DFT results

monoclinic HfO2 (#14), Al-for-Hf substitution paired with an Y-for-Hf substitution (Al_Hf–Y_Hf), charge -1, spin 1/2, about C1 symmetry, nucleus: Hf with 7 O at 2.07 to 2.21 Å, 3.17 Å from the atom with the most spin | r2SCAN on HSE06 geometries (remark: this charge is never the stable one; the isotropic part lacks core polarization) | A_iso(¹⁷⁷Hf): -9.11 MHz | axial part (A∥ − A_iso)/2 of the ¹⁷⁷Hf hyperfine tensor: -0.41 MHz